Calculated properties

| formula | symmetry | functional | result |
|---|---|---|---|
| NaPd2In | I4/mmm | DFT-PBEsol | volume per atom 16.7 Å³/atom |
| rhombohedral ScZrN | R3m | DFT-r2SCAN | ΔE$_f$ -1.37 eV atom⁻¹ |
| tetragonal RuBi$_4$I$_2$ | I4/m | r2SCAN+rVV10 | volume per atom 34.3 Å³/atom |
| Rb2SrBeI6 | Cmc21 | DFT-r2SCAN | volume per atom 45.8 Å³/atom |